{"formula": "InGaTe2", "sg": "P3m1", "case": "sheet, 2 layers", "xc": "HSE06+D3", "calculated energy gap [eV]": 1.58}